Computed values

r2SCAN predicts that Ba2SrIn (space group P4mm) has a mean density of states in a window of roughly ±0.4 eV centred on E_F of 1.116 states/eV per atom.
HISS gives a neutral germanium monovacancy (V_Ge) in Ca2GeIn2Sr (space group Cmcm) (36-atom supercell) a mean density of states in a window of roughly ±0.4 eV centred on E_F of 0.338 states/eV per atom.
HSEsol predicts that Ir3La2Mn (space group R-3m) has a mean density of states in a window of roughly ±0.4 eV centred on E_F of 0.488 states/eV per atom, a spin polarization P close to the Fermi level of 4.72 % and a largest atomic spin magnetic moment of 4.141 Bohr magnetons.
optB86b-vdW predicts that tin replacing aluminum (Sn_Al) in Al3Co3Si4 (space group Im-3m) (1/12 substitution) has a mean density of states in a window of roughly ±0.4 eV centred on E_F of 0.293 states/eV per atom.
r2SCAN predicts that Sc2ZrAlC (space group P4/mmm) has a mean density of states in a window of roughly ±0.4 eV centred on E_F of 0.383 states/eV per atom.
MS-B86bl predicts that a neutral iridium monovacancy (V_Ir) (site 2 of 3) in CuIr4La2Si3 (space group P-4m2) (30-atom supercell) has a mean density of states in a window of roughly ±0.4 eV centred on E_F of 0.514 states/eV per atom.
HSE03 predicts that strontium replacing niobium (Sr_Nb) in CNb2 (space group P-3m1) (1/18 substitution) has a mean density of states in a window of roughly ±0.4 eV centred on E_F of 0.416 states/eV per atom.
r2SCAN gives LaO4Te4Y3 (space group C2) a mean density of states in a window of roughly ±0.4 eV centred on E_F of 0.181 states/eV per atom and an alloy formation enthalpy from the Cmce parent compounds LaTeO and YTeO of 5.919 meV atom⁻¹.
r2SCAN gives carbon replacing nitrogen (C_N) in N4YZr4 (space group I4/m) (1/16 substitution) a mean density of states in a window of roughly ±0.4 eV centred on E_F of 0.322 states/eV per atom.
HSE06 predicts that a neutral zinc-on-hafnium antisite defect (Zn_Hf) (18-fold site) in Cu2Hf3Zn9 (space group C2/m) (28-atom supercell) has a mean density of states in a window of roughly ±0.4 eV centred on E_F of 0.346 states/eV per atom.
LDA gives Fe4MnSc (space group F-43m) a mean density of states in a window of roughly ±0.4 eV centred on E_F of 1.242 states/eV per atom, a spin polarization P close to the Fermi level of 14.59 % and a largest atomic spin magnetic moment of 3.293 Bohr magnetons.
r2SCAN+D3(BJ)+SOC predicts that a neutral silicon monovacancy (V_Si) (next to 3 Ti and 3 W) in C2SiTi2W (space group P3m1) (48-atom supercell) has a mean density of states in a window of roughly ±0.4 eV centred on E_F of 0.386 states/eV per atom.
LDA predicts that Ni3PdSe6 (space group R3) has a mean density of states in a window of roughly ±0.4 eV centred on E_F of 0.587 states/eV per atom.
PBEsol gives phosphorus replacing oxygen (P_O) (next to 1 Nb and 2 V) in NbO4V (space group I-4m2) (1/20 substitution) (remark: doubtful: the average over energy may be far from the value at the Fermi level itself, and can even change the other way) a mean density of states in a window of roughly ±0.4 eV centred on E_F of 0.392 states/eV per atom.
vdW-DF2 predicts that Ba2Ca7 (space group P-31m) has a mean density of states in a window of roughly ±0.4 eV centred on E_F of 1.427 states/eV per atom.
r2SCAN gives aluminum replacing gallium (Al_Ga) in Ga2MoTi3 (space group P4/mmm) (1/8 substitution) a mean density of states in a window of roughly ±0.4 eV centred on E_F of 0.638 states/eV per atom.
r2SCAN predicts that Ag6CaIn6 (space group C2/m) has a mean density of states in a window of roughly ±0.4 eV centred on E_F of 0.319 states/eV per atom.
r2SCAN predicts that a neutral oxygen monovacancy (V_O) (site 7 of 9) in NbO4Ti (space group Cm) (36-atom supercell) (remark: doubtful: the average over energy may be far from the value at the Fermi level itself, and can even change the other way) has a mean density of states in a window of roughly ±0.4 eV centred on E_F of 0.454 states/eV per atom.
HSE06 predicts that C3Mo6N5Nb2 (space group P3m1) has a mean density of states in a window of roughly ±0.4 eV centred on E_F of 0.240 states/eV per atom.
r2SCAN+rVV10+SOC predicts that Pd substituting for Al (next to 8 Al and 4 Ti) in TiAl2 (space group I41/amd) (6.25% Pd) has a mean density of states in a window of roughly ±0.4 eV centred on E_F of 0.442 states/eV per atom.
r2SCAN predicts that Co2Cu2In2BiSb (space group Pm) has a mean density of states in a window of roughly ±0.4 eV centred on E_F of 0.545 states/eV per atom, a polycrystalline shear modulus in the Voigt-Reuss-Hill approximation of 43.15 GPa, an isotropic Young's modulus in the Voigt–Reuss–Hill (VRH) scheme of 114.0 GPa, an alloy formation enthalpy from the Pmn21 parent compounds CoCuInBi and CoCuInSb of 8.270 meV atom⁻¹, a ν_VRH of 0.321 and a v_L (polycrystal) of 4.096 km/s.
HSE06 gives a neutral Li interstitial in RbLiHgF6 (space group P312) (27-atom cell) a mean density of states in a window of roughly ±0.4 eV centred on E_F of 0.297 states/eV per atom.
PBEsol gives rubidium replacing strontium (Rb_Sr) in CuPSr (space group P-6m2) (1/8 substitution) a mean density of states in a window of roughly ±0.4 eV centred on E_F of 0.210 states/eV per atom.
r2SCAN+SOC gives Nb10Si7 (space group P-31m) a mean density of states in a window of roughly ±0.4 eV centred on E_F of 0.465 states/eV per atom.